Calculated properties

Compound; Case; Functional; Remark; Isotropic ⁷³Ge hyperfine coupling a [MHz]; Axial ⁷³Ge hyperfine coupling b (A∥ = a + 2b) [MHz]
diamond-cubic germanium; S–vacancy pair, at the measured lattice, charge +1, spin 1/2, about Cs symmetry, nucleus: Ge with 4 Ge at 2.45 to 2.46 Å, 4.16 Å from the atom with the most spin; PBEsol on HSE06 geometries; "probably depends on the cell's size; sensitive to the k-mesh; rough, as it's sensitive to the k-mesh; the isotropic part lacks core polarization"; -4.77; -1.75